{"compound": "Mg2PdGa3 (31-2) surface", "space_group": "Cm, no. 8", "method": "DFT (r2SCAN)", "surface formation energy [J/m²]": 0.8}
{"compound": "Hf5CoSb2 (100) surface", "space_group": "I4/mcm, no. 140", "method": "DFT (r2SCAN)", "surface formation energy [J/m²]": 1.3}